Simulation summary

When orthorhombic AlCuS2 in Pna21 is calculated with DFT (r2SCAN), the shear elastic modulus is 38 GPa and the elastic modulus is 98 GPa.
When RhAuSn2 in P-3m1 is calculated with DFT (r2SCAN), the magnetic moment is 0.0 μ_B/atom.